DFT results

## CaPt$_{4}$Sn in #216
DFT (r2SCAN) results
DOS(E$_{F}$) (with SOC): 0.58 per eV per atom

## Hf$_{4}$AlC$_{2}$P in #187
DFT (r2SCAN) results
optical absorption per unit volume of a small spherical particle in water between 400 and 700 nm: 14 μm²/μm³
optical absorption per unit volume of a small spherical particle in water between 700 and 1350 nm: 6.0 μm²/μm³

## C$_{8}$H$_{8}$Br$_{2}$CoN$_{2}$S$_{2}$ in #15
r2SCAN+rVV10 results
shortest N–H bond length: 1.02 Å
shortest H–C bond length: 1.08 Å
shortest N–C bond length: 1.32 Å
C–C nearest-neighbor distance: 1.38 Å
shortest C–S bond length: 1.70 Å
shortest Co–S bond length: 2.27 Å

## CuAgAuGa in #216
DFT (r2SCAN) results
Cu 3d orbital occupancy per atom: 9.8
occupied Cu 3d band centre relative to E$_{F}$: -2.69 eV
Ag 4d orbital occupancy per atom: 9.8
occupied Ag 4d band centre relative to E$_{F}$: -5.47 eV
Au 5d orbital occupancy per atom: 9.6
occupied Au 5d band centre relative to E$_{F}$: -5.29 eV